Calculated properties

nitrogen-containing SiO2 on the ±(0001) surfaces of 4H-SiC, O atom (bonded to 2 Si at 1.66 Å with an angle of 118°; 2.6 Å from the defect's centre; 0.9 Å into the amorphous SiO2 from the interface at the Si face (0001) of 4H-SiC) at an O vacancy (charge 0; 0.9 Å into the amorphous SiO2 from the interface at the Si face (0001) of 4H-SiC) in a stack | HSE06 ΔSCF (remark: atoms' shifts narrowly missed their lab check; one small model of the interface) | core-level O 1s binding-energy shift (relative to the mean line inside the amorphous SiO2 without the defect) -0.92 eV
gas-phase reaction [GaMe2(NH2)]2 → 2 GaMe2(NH2) | r2SCAN-D4//PBE0-D3(BJ) (remark: not checked against measurements) | dissociation enthalpy at 298 K 187.7 kJ/mol
amorphous SiO2 with 1.4 free OH per nm², reaction Si* + Htfac(g) → Si(tfac)* + H* (on O) (tfac = trifluoroacetylacetonate) at a top Si atom (originally bonded to 4 O), 1.45 nm² cell | HSE06-D3(BJ)//r2SCAN+rVV10 (remark: not checked against measurements; one patch of a glass that a learned potential made; the site is in a strained three-membered ring; the surface is metastable, as it has a lower form) | reaction energy of the ligand's uptake -1.49 eV
amorphous In2O3, O atom (neighbours In at 2.06 Å (which has 5 O), In at 2.26 Å (6 O), In at 2.33 Å (6 O), In at 2.37 Å (6 O)), defect-free, quenched sample 3 | LAK ΔSCF on r2SCAN geometries (remark: not checked against measurements; a learned potential made the glass) | core-level O 1s binding-energy shift (relative to its element's mean in the defect-free film) 0.01 eV